Task: estimate the MS0 result for CrNi6Ge (space group P4/mmm) (remark: doubtful).
Answer: volume 10.9 Å³/atom